First-principles data

Compound, Space group, System, Functional, Remark, Result
Sc2Fe2CoAl, C2/m, -1% biaxial strain parallel to (100), r²SCAN, -, electronic DOS in a window of about ±0.2 eV centered on the Fermi energy 0.599 states/eV per atom; degree of spin polarisation around EF -4.61 %; maximum spin magnetic moment on a single atom 2.186 Bohr magnetons
Cs2LaRuO6, Fm-3m, -, MACE-MPA-0 (machine-learned potential), -, longitudinal sound speed in the polycrystalline material 4.814 km/s; S-wave velocity of the polycrystalline material 2.476 km/s; elastic Debye temperature θD 323.1 K
Ta5AgIn4, P4/mmm, -, GGA-PBEsol, -, electronic DOS in a window of about ±0.2 eV centered on the Fermi energy 0.572 states/eV per atom
ScInGaTiO6, R3, in the ScInGaCrO6 lattice, r²SCAN+rVV10, -, maximum spin magnetic moment on a single atom 0.725 Bohr magnetons
Sn3Si2C3, Fmm2, in the Ge3Si2C3 lattice, OFR2, -, calculated band gap 0.00 eV
ScPTe, P4/nmm, in the ScAsTe lattice, r²SCAN, -, "mean distance to the closest neighbouring atom 2.860 Å; ⟨dNN⟩ (P site, 8-fold coordination) 2.795 Å"
tetragonal SrZrO3, -, -, DD-r²SCANH, -, calculated smallest valence-to-conduction band gap at the same k-point 6.096 eV
PdCu2Si, Amm2, -, RPA@r²SCAN, -, energy relative to the I4/mmm phase 15.18 meV atom⁻¹
TaW3Se8, Pmm2, -0.8% biaxial strain parallel to (010), GFN1-xTB (tight binding), "doubtful: the average over energy may be far from the value at the Fermi level itself, and can even change the other way", electronic DOS in a window of about ±0.4 eV centered on the Fermi energy 0.438 states/eV per atom
V5CuFe4, P4/mmm, -, vdW-DF, doubtful: it includes the strain energy of another functional's geometry, E_form 0.02 eV atom⁻¹
ZnGaAlSe2TeS, P1, -, PET-OMAD-S+D3(BJ) (machine-learned potential), -, average volume per atom 23.3 Å^3/atom
Y3Sc2SiTe5, C2/m, +1.6% biaxial strain parallel to (010), HSE06, -, electronic DOS in a window of about ±0.4 eV centered on the Fermi energy 0.267 states/eV per atom; energy difference ΔE with respect to the unstrained lattice 6.033 meV atom⁻¹; half-trace of the in-plane stress tensor (compression negative) 1.960 GPa
Li8SnGeO8, Amm2, +4.5% shear strain between [010] and [001], DD-RSH-CAM, -, calculated smallest valence-to-conduction band gap at the same k-point 7.119 eV; median energy of optical transitions 13.99 eV
TiWCSi, R3m, +2.4% biaxial strain in the (0001) plane, HSE06, -, calculated band gap 0.00 eV
W2MoSe3STe2, P1, "P1 ordering, 46% unlike pairs", HSE06+D3, -, calculated band gap 1.36 eV
LiAlC4N4, P-43m, -, SCAN+rVV10, -, CBM effective mass 1.86 m_0
Ag2Al2S2TeSe, P1, "P1 ordering, 67% unlike pairs", r²SCAN, -, calculated band gap 1.95 eV
Sb2O3, P2_1/m, at 4 GPa, r²SCAN+D3(BJ), -, d_max from Sb to its first coordination shell 2.012 Å; relative change in volume ΔV/V0 -11.44 %
ScInAl2N4, Cmmm, at 6 GPa, GGA-PBEsol, -, average volume per atom 10.1 Å^3/atom
Ga4Al4AsPSb6, Cm, -, TPSS, -, electronic DOS in a window of about ±0.4 eV centered on the Fermi energy 0.053 states/eV per atom
Ni2AgAl4, R3m, -, HSE06, -, average volume per atom 14.3 Å^3/atom
Pd2PTe3, P-3m1, -, rVV10, doubtful: it includes the strain energy of another functional's geometry, E_form -0.10 eV atom⁻¹
ilmenite CdSnO3, R-3, -1% uniaxial strain along [11-20], r²SCAN, -, average volume per atom 13.0 Å^3/atom
Ag2VPO6, C2/m, -1% biaxial strain parallel to (100), r²SCAN, doubtful, CBM effective mass 3.86 m_0
BaMg2LaCo, P4/mmm, -, SevenNet-l3i5 (machine-learned potential), without LO-TO splitting, top zone-centre optical mode 213 cm^-1
Sr2SnI6, R-3m, -, PBE0, -, calculated smallest valence-to-conduction band gap at the same k-point 3.455 eV
Tl2SnF6, Fm-3m, -, SevenNet-l3i5 (machine-learned potential), without LO-TO splitting, top zone-centre optical mode 533 cm^-1
CdRuGa, Cmcm, -, PET-OMat-S (machine-learned potential), -, average volume per atom 17.6 Å^3/atom
BiTaSe4, Pnna, -, GGA-PBEsol, -, density 7.600 g/cm^3; mean distance to the closest neighbouring atom 2.581 Å; cell parameter a 7.429 Å; lattice constant b 14.79 Å; cell parameter along the c axis 5.615 Å; average distance from the Se site to its first coordination shell 2.673 Å
C6H14N4O6, P2_1/c, +1.5% biaxial strain parallel to (100), r²SCANh, -, calculated smallest valence-to-conduction band gap at the same k-point 4.451 eV
Fe5Ge2Si, Fmmm, -, PET-OMat-S (machine-learned potential), not the ground state, elastic Debye temperature θD 478.8 K
Li2CaAg2Bi2, R-3m, -, r²SCAN, -, "density 7.041 g/cm^3; mean distance to the closest neighbouring atom 2.926 Å; cell parameter a 4.771 Å; cell parameter along the c axis 24.69 Å; ⟨dNN⟩ (Bi site, 10-fold coordination) 3.094 Å"